DFT results

## bare Mo(110), surface Mo atom (bonded to 10 Mo, and to O and Mo of the adsorbate; level with the adsorbate-free surface's top heavy atom; one of 3 alike) beside the adsorbed product of the step MoO2Cl* → MoO2* + Cl* (earlier: MoO2Cl2 dissociates at its bond to Cl), coverage 0.89 per nm²
r2SCAN+rVV10 results
remark: the product may have lower forms
minimum bond distance r_min(Mo–Mo): 2.62 Å
longest Mo-Mo bond distance: 3.22 Å
molybdenum–oxygen bond distance to the adsorbate: 2.06 Å
d(Mo_surf–Mo_ads): 2.50 Å